[r²SCAN] La2IrAu (space group Pbcm): ΔE for La(s) release = 1.08 eV per La atom